r²SCAN+rVV10 predicts that the monoclinic Cu₂In₂Se₃S (210) surface (C2) has a surface formation energy of 0.6 J m⁻².
r2SCAN predicts that the (11-21) surface of Lu6RhBi2 (P-62m) has a surface formation energy of 1.1 J m⁻².
r2SCAN gives the orthorhombic Sc₂SeS₂ (013) surface (Fddd) a surface formation energy of 0.5 J m⁻².
r²SCAN+rVV10 gives the (120) surface of HgGa4As4S (I-4) a surface formation energy of 0.7 J m⁻².
r2SCAN predicts that the (114) surface of TaNb12Al3 (Pmmm) has a surface formation energy of 2.3 J m⁻².
r2SCAN gives the (011) surface of HfAsSe (Immm) a surface formation energy of 0.5 J m⁻².
r2SCAN predicts that the triclinic CuNi₃O₆ (-121) surface (P-1) has a surface formation energy of 1.0 J m⁻².
r2SCAN gives the chalcopyrite BeGeAs₂ (111) surface (remark: may be polar) a surface formation energy of 1.0 J m⁻².
r2SCAN gives the tetragonal Rh₅Pt₂ (107) surface (I4/mmm) a surface formation energy of 2.1 J m⁻².
r2SCAN gives the trigonal ZrTi₂N₂ (01-13) surface (P-3m1) a surface formation energy of 1.8 J m⁻².
r²SCAN+rVV10 gives the monoclinic In₃AsSe₂S (201) surface (Cm) a surface formation energy of 0.5 J m⁻².
r2SCAN predicts that the trigonal Rb₂Sc₄O₇ (11-21) surface (P-31m) has a surface formation energy of 1.0 J m⁻².